Simulation summary

crystal & case & functional & out-of-plane distance between the interfacial atomic planes of layers 1 and 2 from the bottom [angstrom] & out-of-plane distance between the interfacial atomic planes of layers 2 and 3 from the bottom [angstrom] & out-of-plane distance between the interfacial atomic planes of layers 3 and 4 from the bottom [angstrom] \\
\hline
4-layer stack of BN in Ab Ba Ac Ca stacking & registry given bottom first, anions in caps & r²SCAN+rVV10 & 3.285 & 3.265 & 3.289 \\